Calculated properties

We ran revTPSS on ordered Sn0.25Ge0.5Si0.25 (Cm) (Cm ordering, 50% unlike pairs) (remark: doubtful: it includes the strain energy of another functional's geometry) and found that its E_f is 0.1 eV/atom.